## Zn$_2$SeTe [P3m1, no. 156], under biaxial strain of +1% in the (0001) plane
PBEsol+D3 results
E$_{strained}$ − E$_{unstrained}$: 1.701 meV/atom
average of the two in-plane principal stresses (tension taken as positive): 1.038 GPa

## CdHgBr$_2$I$_2$ [P$\bar{4}$m2, no. 115], under biaxial strain of +3% in the (001) plane
PBE+D3(BJ) results
lattice strain perpendicular to the (001) planes: -4.951 %

## CdI2-type hafnium diselenide, uniaxial strain ε = +1.6% along [11$\bar{2}$0]
DFT-LDA results
E$_{strained}$ − E$_{unstrained}$: 2.033 meV/atom
uniaxial tensile stress (negative in compression): 1.829 GPa

## MgZnSe2 [Cmmm]
mBJ results
electron band mass: 0.25 m₀